DFT results

formula  space group  case  method  band gap by G0W0 from HSE06 with spin-orbit coupling [eV]  splitting of the conduction edge between the spins by G0W0 from HSE06 with spin-orbit coupling [eV]  margin from the conduction edge up to the lowest empty d level by G0W0 from HSE06 with spin-orbit coupling [eV]
La2Mn2O2S3  No. 119  start: HSE06  spin-polarised G0W0 from HSE06 (with PBEsol+U's spin-orbit coupling added)  4.19  0.00  0.25
VSbO4  No. 109  start: HSE06  spin-polarised G0W0 from HSE06 (with PBE+U's spin-orbit coupling added)  2.16  0.27  1.14
CuMn(CO3)2  No. 2  start: HSE06  spin-polarised G0W0 from HSE06 (with PBE+U's spin-orbit coupling added)  4.32  2.41  0.00
CrSbO4  No. 65  start: HSE06  spin-polarised G0W0 from HSE06 (with PBE+U's spin-orbit coupling added)  3.62  0.00  0.08